DFT results

HSE12s gives orthorhombic MnCoFe (Pnma) an atomic volume of 10.2 Å^3/atom.

HSE12 predicts that HfNb2Cr2N5 (Imm2) has a net spin moment of 0.41 μ_B/atom.

optB88-vdW predicts that orthorhombic YCa3 (Cmmm) has an average DOS within approximately ±0.2 eV of the Fermi level of 1.935 states/eV per atom and an average vF of 1.430 10⁵ m/s.

AM05 predicts that rhombohedral Hg6PbTe7 (R3m) has a ΔEf of -0.20 eV per atom.